Formula & Symmetry & Case & Theory & Remark & Volume change per B atom (from the pure host) [Å³] \\
\hline
GaN & P6$_3$mc & ordered substitutional alloy with B occupying 1/8 of the Ga sites, wurtzite-type, modeled with an uncharged Ga$_7$BN$_8$ cell in space group P3m1 & r2SCAN & good to about 1 Å³ & -12.8 \\